First-principles data

Compound, Symmetry, System, Functional, Remark, Surface energy σ [J m⁻²]
RhMg₂Ca (010), Pnma, t_film = 3.9 Å, HISS, doubtful: it includes the strain energy of another functional's geometry, 0.74
Ni₂LaSi₂ (100), P4/nmm, t_film = 4.0 Å, DFT (PBEsol), -, 1.59
BiZrY (100), P4/nmm, t_film = 10.8 Å, rev-vdW-DF2, doubtful: it includes the strain energy of another functional's geometry, 1.38
Bi₂BaO₆ (112̄0), P3̄1m, t_film = 8.4 Å, DFT (PBEsol), -, 0.91
AuRbTe (112̄0), P6₃/mmc, t_film = 9.4 Å, HSE06 hybrid DFT, doubtful: it includes the strain energy of another functional's geometry, 0.15
fcc Tm (001), -, t_film = 7.5 Å, DFT (PBEsol), -, 0.74
CuPt₄Co₃ (110), P4/mmm, t_film = 9.5 Å, EAM (force field), -, 2.53
Al₈CuRh₂ (010), C2/m, t_film = 13.6 Å, AM05, -, 1.31
InAl2As2Sb, I-4m2, "(100) surface, 10.6 Å film", HSE03, doubtful: it includes the strain energy of another functional's geometry, 0.62
Al₅Ti (010), C2/m, t_film = 8.5 Å, rev-vdW-DF2, doubtful: it includes the strain energy of another functional's geometry, 1.00
AlInO₃ (100), Pnma, t_film = 10.5 Å, WC, doubtful: it includes the strain energy of another functional's geometry, 1.50
Zr2InN, R-3m, "(11-20) surface, 9.8 Å film", r2SCAN+SOC, doubtful: it includes the strain energy of another functional's geometry, 1.64
CuPd₂Hf (100), Pmmn, t_film = 6.8 Å, r2SCAN meta-GGA, -, 1.69
LuO₂ (010), C2/m, t_film = 3.6 Å, optB88-vdW, doubtful: it includes the strain energy of another functional's geometry, 1.54
CsKPt2O4, Amm2, "(010) surface, 5.1 Å film", r2SCAN meta-GGA, -, 0.13
Al₃Ag (010), Pmmn, t_film = 4.0 Å, optB88-vdW, doubtful: it includes the strain energy of another functional's geometry, 1.13
Ta2Mo, P4/nmm, "(001) surface, 9.8 Å film", r2SCAN meta-GGA, -, 3.12
AgPdSc₂ (110), Fm3̄m, t_film = 7.0 Å, rev-vdW-DF2, doubtful: it includes the strain energy of another functional's geometry, 1.32
Ga₂Zn₆Mg (010), Immm, t_film = 7.4 Å, r2SCAN meta-GGA, -, 0.80
Cs2PdS2, Immm, "(010) surface, 7.4 Å film", DFT-LDA, -, 0.57
Ga₂CuAuLa (110), P4/nmm, t_film = 6.5 Å, optB88-vdW, doubtful: it includes the strain energy of another functional's geometry, 1.30
Pd₆Ca₂Si (0001), R3̄m, t_film = 10.1 Å, DFT (PBEsol), -, 1.37
InScO (101̄1), R3̄m, t_film = 8.9 Å, MACE-MPA-0 (machine-learned potential), -, 0.65
NiHfP (010), Pnma, t_film = 7.3 Å, HSE06 hybrid DFT, doubtful: it includes the strain energy of another functional's geometry, 2.25